DFT results

Crystal & Space group & Functional & Volume [Å³ per atom] \\
\hline
LaYMo2N6 & Pbca & r²SCAN & 15.5 \\
La2Cr2B3 & C2/m & r²SCAN & 17.7 \\
Fe2Rh3Si & P2/m & r²SCAN & 12.9 \\
Sr3SnOSe4 & Cmcm & r²SCAN & 32.4 \\